DFT results

According to r2SCAN, La2RhPt4Ga3 in P-4m2 has a Pt 5d electron count per atom (filled states) of 8.9, a DOS-weighted average of E − E_F over occupied Pt 5d states of -3.69 eV, a Ga 4s electron count per atom (filled states) of 1.2, a DOS-weighted average of E − E_F over occupied Ga 4s states of -7.02 eV, a Ga 4p electron count per atom (filled states) of 2.1 and a DOS-weighted average of E − E_F over occupied Ga 4p states of -3.44 eV. According to r2SCAN+rVV10, C5H11N13O7 in P-1 has a N 2p electron count per atom (filled states) of 3.2 and a N 2p-band center vs. VBM (occupied states) of -6.15 eV. According to r2SCAN, CrWV2 in P4/mmm has a V 3d electron count per atom (filled states) of 3.9, a DOS-weighted average of E − E_F over occupied V 3d states of -1.59 eV, a W 5d electron count per atom (filled states) of 5.1, a DOS-weighted average of E − E_F over occupied W 5d states of -2.27 eV, a Cr 3d electron count per atom (filled states) of 5.2 and a DOS-weighted average of E − E_F over occupied Cr 3d states of -1.60 eV. At the r2SCAN level, Al3Li4Ge3O12I in P-43n shows an Al 3p electron count per atom (filled states) of 0.7, an Al 3p-band center vs. VBM (occupied states) of -4.02 eV, a Ge 4s electron count per atom (filled states) of 0.5, a Ge 4s-band center vs. VBM (occupied states) of -7.84 eV, a Ge 4p electron count per atom (filled states) of 1.0 and a Ge 4p-band center vs. VBM (occupied states) of -4.80 eV. According to r2SCAN+U, Pu2LiKO4 in Cmcm has an O 2p electron count per atom (filled states) of 4.9 and an O 2p-band center vs. VBM (occupied states) of -4.06 eV. According to r2SCAN+rVV10, PdAsF6Cl in P1 has a Pd 4d electron count per atom (filled states) of 8.6, a Pd 4d-band center vs. VBM (occupied states) of -1.38 eV, an As 4s electron count per atom (filled states) of 0.6, an As 4s-band center vs. VBM (occupied states) of -11.06 eV, an As 4p electron count per atom (filled states) of 0.9 and an As 4p-band center vs. VBM (occupied states) of -7.31 eV. According to r2SCAN, LiBaNpN3 in Cmcm has a N 2p electron count per atom (filled states) of 4.0 and a N 2p-band center vs. VBM (occupied states) of -1.98 eV. At the r2SCAN level, Ga4Pt2RhLa in R-3m shows a Pt 5d electron count per atom (filled states) of 8.9, a DOS-weighted average of E − E_F over occupied Pt 5d states of -3.89 eV, a Ga 4s electron count per atom (filled states) of 1.1, a DOS-weighted average of E − E_F over occupied Ga 4s states of -7.10 eV, a Ga 4p electron count per atom (filled states) of 2.1 and a DOS-weighted average of E − E_F over occupied Ga 4p states of -3.92 eV. At the r2SCAN level, Sc3CSb in Cmmm shows a Sb 5p electron count per atom (filled states) of 4.0 and a DOS-weighted average of E − E_F over occupied Sb 5p states of -3.57 eV. At the r2SCAN level, BaRhIn in C2/m shows an In 5p electron count per atom (filled states) of 2.3 and a DOS-weighted average of E − E_F over occupied In 5p states of -1.86 eV. At the r2SCAN level, Pb2TiO(AsO4)2 in P21/c shows an As 4s electron count per atom (filled states) of 0.5, an As 4s-band center vs. VBM (occupied states) of -8.72 eV, an As 4p electron count per atom (filled states) of 1.2, an As 4p-band center vs. VBM (occupied states) of -4.98 eV, an O 2p electron count per atom (filled states) of 4.9 and an O 2p-band center vs. VBM (occupied states) of -2.68 eV. According to r2SCAN, Ga6PtBa in P4/mmm has a Ba 5p electron count per atom (filled states) of 5.9, a DOS-weighted average of E − E_F over occupied Ba 5p states of -13.49 eV, a Pt 5d electron count per atom (filled states) of 8.9, a DOS-weighted average of E − E_F over occupied Pt 5d states of -3.88 eV, a Ga 4s electron count per atom (filled states) of 1.1 and a DOS-weighted average of E − E_F over occupied Ga 4s states of -6.51 eV. At the r2SCAN level, MnNdSi2 in Cmcm shows a Nd 5d electron count per atom (filled states) of 2.4, a DOS-weighted average of E − E_F over occupied Nd 5d states of -2.65 eV, a Mn 3d electron count per atom (filled states) of 5.7, a DOS-weighted average of E − E_F over occupied Mn 3d states of -2.67 eV, a Si 3p electron count per atom (filled states) of 3.0 and a DOS-weighted average of E − E_F over occupied Si 3p states of -3.56 eV. According to r2SCAN+rVV10, C12H16N4Na in C2/c has a C 2p electron count per atom (filled states) of 2.5, a C 2p-band center vs. VBM (occupied states) of -6.85 eV, a N 2p electron count per atom (filled states) of 3.6, a N 2p-band center vs. VBM (occupied states) of -6.03 eV, a H 1s electron count per atom (filled states) of 0.6 and a H 1s-band center vs. VBM (occupied states) of -7.78 eV. At the r2SCAN level, AgBaO2 in Cmcm shows an Ag 4d electron count per atom (filled states) of 9.4, a DOS-weighted average of E − E_F over occupied Ag 4d states of -4.42 eV, a Ba 5p electron count per atom (filled states) of 5.9, a DOS-weighted average of E − E_F over occupied Ba 5p states of -12.06 eV, an O 2p electron count per atom (filled states) of 5.1 and a DOS-weighted average of E − E_F over occupied O 2p states of -2.92 eV. According to r2SCAN, Al2Zn2Sc in I4/mmm has a Sc 3d electron count per atom (filled states) of 2.0, a DOS-weighted average of E − E_F over occupied Sc 3d states of -1.75 eV, a Zn 3d electron count per atom (filled states) of 9.9, a DOS-weighted average of E − E_F over occupied Zn 3d states of -7.91 eV, an Al 3p electron count per atom (filled states) of 2.8 and a DOS-weighted average of E − E_F over occupied Al 3p states of -3.72 eV. At the r2SCAN level, Mg3NiRh2Sn3 in P-62m shows a Sn 5p electron count per atom (filled states) of 3.1 and a DOS-weighted average of E − E_F over occupied Sn 5p states of -3.47 eV. At the r2SCAN+rVV10 level, Ag2TlAsCl6 in R3 shows a Tl 6s electron count per atom (filled states) of 2.0, a Tl 6s-band center vs. VBM (occupied states) of -3.67 eV, a Tl 6p electron count per atom (filled states) of 0.8, an Ag 4d electron count per atom (filled states) of 9.9, an Ag 4d-band center vs. VBM (occupied states) of -1.91 eV and an As 4s electron count per atom (filled states) of 2.0. At the r2SCAN level, IrZnAgF6 in P-31c shows an Ag 4d electron count per atom (filled states) of 9.9, an Ag 4d-band center vs. VBM (occupied states) of -1.40 eV, a Zn 3d electron count per atom (filled states) of 10, a Zn 3d-band center vs. VBM (occupied states) of -5.42 eV, an Ir 5d electron count per atom (filled states) of 7.0 and an Ir 5d-band center vs. VBM (occupied states) of -1.83 eV. According to r2SCAN, MnGdGe in Pnma has a Ge 4s electron count per atom (filled states) of 1.4, a DOS-weighted average of E − E_F over occupied Ge 4s states of -8.99 eV, a Ge 4p electron count per atom (filled states) of 3.4 and a DOS-weighted average of E − E_F over occupied Ge 4p states of -2.70 eV. At the r2SCAN level, Pt3Sr7 in Pnma shows a Pt 5d electron count per atom (filled states) of 9.6 and a DOS-weighted average of E − E_F over occupied Pt 5d states of -2.87 eV. At the r2SCAN+rVV10 level, Ni5GeTe2 in I4/mmm shows a Te 5s electron count per atom (filled states) of 1.9, a DOS-weighted average of E − E_F over occupied Te 5s states of -12.06 eV, a Te 5p electron count per atom (filled states) of 4.3 and a DOS-weighted average of E − E_F over occupied Te 5p states of -3.91 eV. At the r2SCAN level, AlScGe2 in P4/mmm shows a Sc 3d electron count per atom (filled states) of 2.1, a DOS-weighted average of E − E_F over occupied Sc 3d states of -2.71 eV, an Al 3p electron count per atom (filled states) of 2.0, a DOS-weighted average of E − E_F over occupied Al 3p states of -4.84 eV, a Ge 4s electron count per atom (filled states) of 1.5 and a DOS-weighted average of E − E_F over occupied Ge 4s states of -8.43 eV. At the r2SCAN level, Co6SrS8 in R-3 shows a Co 3d electron count per atom (filled states) of 7.7, a DOS-weighted average of E − E_F over occupied Co 3d states of -2.04 eV, a S 3p electron count per atom (filled states) of 4.6 and a DOS-weighted average of E − E_F over occupied S 3p states of -4.38 eV.